Simulation summary

| crystal | case | functional | remark | result |
|---|---|---|---|---|
| Si0.5Ge0.5(100)-(2×1), with one H on each dimer atom | etch step (*Ge)(*Si)(*SiH)GeF + HF(g) + H2O(g) → (*Si)(*SiH)GeF2 + *GeH + H2O(g) (HF breaking the Ge-Ge back bond, with H2O as the proton's relay), at the Ge that starts bonded to F at 1.77, Si at 2.40, Si at 2.47 and Ge at 2.44 Å, whose 2.44 Å bond breaks, 1.22 nm² cell | HSE06-D3(BJ)//r2SCAN+rVV10 | r2SCAN+rVV10 missed its lab check on barriers; one random arrangement of the alloy | activation energy from the adsorbed state 1.85 eV; relative TS energy (separated reactants = 0) 0.88 eV; backward barrier from the surface-bound products 0.90 eV |
| bare Al(111) surface | reaction TiCl3* → TiCl2* + Cl* (further dissociation; following TiCl4 → TiCl3* + Cl*; the grafted Ti is bonded to three Al of the surface), surface cell area 1.10 nm² | rev-vdW-DF2//r2SCAN+rVV10 | not checked against measurements; a lower path may exist | ΔE‡ (from the start of the path) 0.52 eV; reverse barrier 0.00 eV |
| hydrogen-terminated diamond (001) (2×1) surface | reaction SiH3(g) + H* → SiH4(g) (abstraction by a radical) at a surface C atom, surface cell area 1.01 nm² | HSE06-D3(BJ)//r2SCAN+rVV10 | r2SCAN+rVV10 missed its lab check on barriers | activation energy from the adsorbed state 0.77 eV; saddle-point energy relative to the separated reactants 0.55 eV; backward barrier from the adsorbed products 0.17 eV; Ea,overall incl. desorption (largest energy increase from any state to a later one) 0.88 eV |
| slab of Si(111) whose top-layer atoms are each capped with one H | etch step (*Si)SiI3 + I2(g) → *SiI + SiI4(g) (I2 breaking the last Si-Si back bond; once the site has reacted with 2 HI), 1.15 nm² supercell | rev-vdW-DF2//r2SCAN+rVV10 | r2SCAN+rVV10 missed its lab check on barriers; a higher saddle may lie on the way; a lower path may exist; other bonds change too; the etchant has already bound at the start; the saddle may be that of another motion | energy barrier measured from an intermediate state 1.40 eV; relative TS energy (separated reactants = 0) 0.44 eV |
| (100)-oriented MgO with a clean surface | ligand transfer O* + SiF4 → O-SiF3* + F*, which hands F to a top Mg atom (originally bonded to 5 O), surface unit cell of 1.41 nm² | HSE06-D3(BJ)//r2SCAN+rVV10 | not checked against measurements; a higher saddle may lie on the way; a lower path may exist; the saddle covers only a later part of the step; the saddle may be that of another motion | activation energy from the adsorbed state 2.07 eV; transition-state energy vs. reactants at infinite separation 0.07 eV; overall barrier height, max(Ej − Ei) for state j after state i 2.07 eV |
| Ge(110), with one H on each top Ge atom | etch step Br2(g) → Br (on a further Ge and a further Ge) + Br (on a further H), with the surface's Ge-Ge and Ge-H parted, which frees HBr (the first reaction of Br2 near the Ge-Ge back bond of (*Ge)(*GeH)2GeH), 1.36 nm² cell | r2SCAN+rVV10 | this method missed its lab check on barriers; another bond may react more easily | activation energy from the adsorbed state 0.70 eV; relative TS energy (separated reactants = 0) 0.33 eV; reverse barrier 0.79 eV |
| amorphous SiO2 with 4.1 OH per nm² | reaction O-H* + O-SiHCl2* → (O)2SiHCl* + HCl (later ligand exchange; following O-H* + SiHCl3 → O-SiHCl2* + HCl; the grafted Si is bonded to one O of the surface), 1.45 nm² cell | ωB97M-V//r2SCAN+rVV10 | r2SCAN+rVV10 missed its lab check on barriers; one patch of a glass that a learned potential made | forward barrier, highest climb from a minimum to a saddle point 1.16 eV; barrier of the reverse reaction, largest rise from a local minimum to a saddle point 1.23 eV |
| a-SrTiO₃ | reaction Sr-O + NH3 → Sr-NH2 + H-O of one molecule with one Sr-O bond, at one 2.5 Å bond picked as typical, with the attacked Sr bonded to 8 O, and the leaving O to 1 Ti and 4 Sr at angles of 87°, 95°, 104° and 105° to the bond | r2SCAN on r2SCAN+rVV10 geometries | barely checked against measurements; a learned potential made the glass; other bonds change too; probably about 0.2 eV too low, to judge by coupled cluster on molecules; the search is unsure in glasses with a metal; includes the molecule's move from another atom, where it may react more easily; the attacked bond doesn't fully break | activation barrier ΔE‡ referenced to the molecule's most stable precursor state at the bond 1.39 eV |
| bare NiO(100) | etch step SF4(g) → F (on 1 Ni) + SF3 (on 2 Ni and 1 O), with the surface's Ni-O parted (SF4 breaking its S-F bond), 1.38 nm² cell | rev-vdW-DF2//r2SCAN+rVV10 | not checked against measurements; no Hubbard U; the path starts from an adduct; the saddle covers only a later part of the step | activation energy from the adsorbed state 0.39 eV; transition-state energy vs. reactants at infinite separation -0.45 eV; overall barrier height, max(Ej − Ei) for state j after state i 0.39 eV |
| otherwise clean GaN(10-10), with one Al atom in the nearest like top site that isn't bonded to the site | reaction NH3(g) + CH3* → NH2* + CH4(g) (exchange with a surface group; the molecule's H atom bonds to the surface group's C atom, and the rest of the molecule stays on the surface) at a surface Ga atom, a neighbouring N bears H, 1.32 nm² cell | r2SCAN+rVV10 | not checked against measurements | activation energy from the adsorbed state 1.55 eV; saddle-point energy relative to the separated reactants -0.49 eV; backward barrier from the adsorbed products 0.22 eV |
| F-terminated m-ZrO₂(-111) (18.0 F nm⁻²) | ligand transfer F* + TiCl4 → Cl* + TiFCl3, which hands Cl to a top Zr atom (originally bonded to 5 F and 3 O; already with 1 Cl in place of as many F), surface unit cell of 1.33 nm² | HSE06-D3(BJ)//r2SCAN+rVV10 | r2SCAN+rVV10 missed its lab check on barriers; the saddle may be that of another motion; the starting surface has a lower form; the surface is metastable, as it has a lower form | activation energy from the adsorbed state 0.33 eV; transition-state energy vs. reactants at infinite separation -0.35 eV; reverse activation barrier relative to an intermediate 0.18 eV |
| GaN(0001):OH/H₂O (3:1 over the surface Ga atoms) | reaction O-H* + Ti(NMe2)4 → O-Ti(NMe2)3* + HNMe2 (first ligand exchange), surface cell area 1.05 nm² | rev-vdW-DF2//r2SCAN+rVV10 | r2SCAN+rVV10 missed its lab check on barriers; a higher saddle may lie on the way; other bonds change too; the polar slab has an unscreened field; the saddle covers only a later part of the step; the saddle may be that of another motion | ΔE‡ (from the start of the path) 0.06 eV; saddle-point energy relative to the separated reactants -0.80 eV |